| Formula | Symmetry | Theory | Result |
|---|---|---|---|
| AgCl2 | C2/m | r2SCAN+rVV10 | ⟨μ_spin(Ag)⟩ including induced moments 0.90 μB |
| RbAmSe4 | P4/nbm | r2SCAN+rVV10 | avg. Bader vol. (Rb) 28.7 Å3; avg. Bader vol. (Am) 20.7 Å3; avg. Bader vol. (Se) 30.3 Å3 |
| K2SrThTe4 | P2/m | r2SCAN+rVV10 shifted to the HSE06 gap | refractive index at 589 nm at 36° to the c axis 2.51; refractive index n at 18° from [100] (λ = 589 nm) 2.74; refractive index along the b axis at 589 nm 2.75 |
| Zr2CoAs | P21/m | DFT-r2SCAN | avg. Bader vol. (Zr) 14.9 Å3; avg. Bader vol. (Co) 18.6 Å3; avg. Bader vol. (As) 22.5 Å3 |
| KAgFeBr5 | C2/c | r2SCAN+U+rVV10 | hole effective mass at 3° from the c axis 1.1 m₀; hole effective mass along b 7.0 m₀; m* of holes at 3° from the normal to (100) 9.6 m₀ |
| RbMgVCl6 | C2 | r2SCAN+U+rVV10 shifted to the HSE06 gap | refractive index in the long-wavelength limit 1.68; electronic dielectric constant 2.82; refractive index at 589 nm 1.71; optical anisotropy Δn in the long-wavelength limit 0.016; double refraction for 589 nm light 0.021; constringence 29 |
| TiNbPdCu | P4mm | DFT-r2SCAN | bandwidth of hyperbolic dispersion 0.00 eV; mean interband ε″ (800–2500 nm) 31 |
| ordered Au7Sb0.5As0.5 | Amm2 | DFT-r2SCAN | D(E_F) 0.26 per eV per atom |